gas-phase dissociative electron attachment e⁻ + ZnCl(NMe2) → Zn(NMe2)⁻ + Cl / r²SCAN-D4//ωB97X-D3(BJ) (remark: not checked against measurements) / thermochemical reaction threshold ΔE(0 K): 3.18 eV
amorphous Ga2O3, Ga atom (neighbours O at 1.82, 1.89 and 1.92 Å; nearest metal Ga at 3.02 Å; 1.72 Å from the defect) with the most spin in its sphere at an O vacancy (charge +1; the missing O was bonded to 3 Ga; nearest metals Ga at 1.7 Å, Ga at 2.0 Å, Ga at 2.3 Å, Ga at 3.1 Å and Ga at 3.2 Å) / LAK on r²SCAN geometries (remark: a learned potential made the glass; this form is never the stable one in HSE06) / s-projected atomic spin population (PAW sphere): 0.164 electrons / p-electron spin moment of the atom within its PAW sphere: 0.125 electrons / net spin of d character in the atom's projector augmented-wave sphere: -0.002 electrons